DFT results

[DFT-HSE06] TaW3Co6 [P1] (remark: doubtful: it includes the strain energy of another functional's geometry): ΔEf = 0.50 eV atom⁻¹
[DFT-r2SCAN] Sr2CaMoN4 [Pmn21], neutral Ca vacancy, 32-atom cell: net μ_spin per cell = 2 Bohr magnetons, maximum atom-resolved spin moment = 0.362 Bohr magnetons
[PET-OMAD-S+D3(BJ) (machine-learned potential)] (112̄0) LiVSe₂ surface [R3m], 10.1 Å thick layer: surface energy σ = 1.56 J/m^2
[HSE06+D3(BJ)] ZrIBr₂ [Amm2], neutral bromine vacancy (V_Br) (site 1 of 3), 32-atom cell, μi = μi(pure element) (remark: doubtful: it includes the strain energy of another functional's geometry): E_form = 4.36 eV
[DFT (LDA)] MgAg₂GeS₄ [Pmn2₁], substitutional antimony on the germanium site (Sb_Ge), 1 out of 4: net μ_spin per cell = 0.921 Bohr magnetons, maximum atom-resolved spin moment = 0.121 Bohr magnetons
[PET-OMat-S (machine-learned potential)] Cd4Zn6Te3SSe6 [Pm]: arithmetic mean of the Voigt and Reuss shear moduli = 19.79 GPa, E_VRH = 51.86 GPa, highest Γ-point phonon frequency of the simulation cell = 262.3 cm^-1, enthalpy of mixing ΔH_mix from the R3m end members Cd₂Zn₃S₂Se₃ and Cd₂Zn₃Te₂Se₃ = 12.18 meV atom⁻¹, isotropic Poisson ratio (VRH) = 0.311, polycrystalline longitudinal sound velocity = 3.708 km s⁻¹
[DFT-r2SCAN] PaO2 [Fm-3m], (311) surface, 8.1 Å film: DOS within ~0.2 eV of EF = 1.217 states/eV per atom
[SCAN] RuCo₂Rh₃Al₆ [Pmm2] (remark: doubtful: it includes the strain energy of another functional's geometry): ΔEf = -1.05 eV atom⁻¹
[BEEF-vdW] Ag4SnSe5 [I4/m] (remark: doubtful: it includes the strain energy of another functional's geometry): ΔEf = -0.11 eV atom⁻¹
[rVV10] MgGa₂, (0001) thin film, approx. thickness 10 Å, In instead of the outermost Ga: workfunction = 4.25 eV
[DFT-PBEsol] KNa4I5 [Immm]: S-wave velocity of the polycrystalline material = 1.502 km s⁻¹, elastic Debye temperature θD = 152.4 K
[DFT-r2SCAN] Sn₄BiTe₅ [I4/m], substitutional sulfur on the tellurium site (S_Te) (next to 1 Bi and 5 Sn), 1 out of 15: energy of substitution = -0.09 eV
[r2SCAN+SOC] (001) ScPdSi surface [Pnma], 11.2 Å thick layer: workfunction = 3.35 eV
[DFT-r2SCAN] CsRbY₂Se₄ [P6̄m2], neutral selenium vacancy (V_Se) (site 2 of 2), 32-site supercell: mean radial displacement of the defect's first coordination shell (positive outward) = -0.003 angstrom, largest displacement magnitude among host-lattice atoms = 0.029 angstrom
[DFT-HSE06] antifluorite Mg₂Ge [Fm3̄m], substitutional sulfur on the germanium site (S_Ge), 6.25% S-doped: theoretical width of the largest electronic gap close to EF = 0.337 eV, theoretical highest occupied to lowest unoccupied eigenvalue gap = 0.000 eV [experimental value: undoped Mg2Ge (antifluorite, Fm-3m): band gap = 0.54 eV (298 K, indirect)]
[r2SCAN0] Bi₂SSeCl₂ [P3m1], substitutional antimony on the bismuth site (Sb_Bi) (next to 3 Cl and 3 Se), 1 out of 8: theoretical width of the largest electronic gap close to EF = 2.836 eV, theoretical highest occupied to lowest unoccupied eigenvalue gap = 2.836 eV
[DFT-PBEsol] SrPtO₃ [Cmcm], neutral platinum vacancy (V_Pt), 30-site supercell (remark: doubtful: the moment doesn't fit the electron count, so bands are partly filled on this k-mesh): theoretical width of the largest electronic gap close to EF = 0.477 eV, theoretical highest occupied to lowest unoccupied eigenvalue gap = 0.000 eV
[DFT-PBEsol] La3ScSn12 [P4/mmm], neutral Sn vacancy (site 1 of 5), 32-atom cell: DOS within ~0.4 eV of EF = 0.563 states/eV per atom
[OFR2] LaHfAs2 [R-3m]: DOS within ~0.2 eV of EF = 0.406 states/eV per atom, Fermi velocity averaged over the Fermi surface = 5.976 10⁵ m/s
[r2SCAN+SOC] Hf₃PtS₈, neutral hafnium vacancy (V_Hf) (site 1 of 2) in a sheet, 36-atom cell, μi = μi(pure element) (remark: doubtful: it includes the strain energy of another functional's geometry): E_form = 8.05 eV
[DFT-r2SCAN] Ir7Rh [Fm-3m]: a-axis length = 7.678 angstrom
[DFT-HSE06] Ni₆In₂BiSb [P6̄m2]: DOS within ~0.4 eV of EF = 0.383 states/eV per atom
[GFN1-xTB (tight binding)] Nb₂Pt₂S₆TeSe [Cm] (remark: doubtful: it relaxed to a cell whose proportions differ from the given one's by over 8%): DOS within ~0.4 eV of EF = 0.615 states/eV per atom, highest Γ-point phonon frequency of the simulation cell = 336.6 cm^-1
[DFT-r2SCAN] (100) Zr₄TiIn₃ surface [I4/mmm], 4.3 Å thick layer: DOS within ~0.2 eV of EF = 1.169 states/eV per atom